{"formula": "wurtzite GaN", "sg": "P63mc", "case": "vacancy of Ga next to interstitial F, charge -2, Cs symmetry, local vibrational mode: the only one, mainly a stretch of N-F", "xc": "r2SCAN meta-GGA", "fraction of the mode's kinetic energy on one N atom 1.46 Å from the defect F atom": 0.55, "KE(defect F)/KE(mode)": 0.45, "angle of the mode eigenvector to the crystallographic c axis at the defect's fluorine atom [deg]": 68}